Simulation summary

Within PBEsol, the point defect Ga_Ge in A15 Cr3Ge (25% Ga) is found to have a density of states within about 0.4 eV of the Fermi level of 0.731 states/eV per atom.
Within r²SCAN+SOC, the neutral point defect Pd_i in Ti4PdS8 (C2/m) (26-atom cell) is found to have a density of states within about 0.4 eV of the Fermi level of 0.362 states/eV per atom.